We ran r2SCAN+rVV10 on Y8GeSb5 [I-4] and found that its 4d-projected local density of states at the Fermi level per eV per yttrium atom is 0.88, its 4s-projected local density of states at the Fermi level per eV per germanium atom is 0.006, its 4p-projected local density of states at the Fermi level per eV per germanium atom is 0.15, its 5s-projected local density of states at the Fermi level per eV per antimony atom is 0.007 and its 5p-projected local density of states at the Fermi level per eV per antimony atom is 0.11.

When Ba₅La [No. 10] is calculated with r2SCAN meta-GGA, the 5d-projected local density of states at the Fermi level per eV per barium atom is 0.81, the 5d-projected local density of states at the Fermi level per eV per lanthanum atom is 1.17 and the 4f-projected local density of states at the Fermi level per eV per lanthanum atom is 0.094.

We ran r2SCAN meta-GGA on Y₂Mg₇ [No. 63] and found that its 4d-projected local density of states at the Fermi level per eV per yttrium atom is 1.42.

We ran r2SCAN meta-GGA on Ti₂Co₂Ag [No. 127] and found that its 3d-projected local density of states at the Fermi level per eV per titanium atom is 0.69, its 3d-projected local density of states at the Fermi level per eV per cobalt atom is 0.40 and its 4d-projected local density of states at the Fermi level per eV per silver atom is 0.037.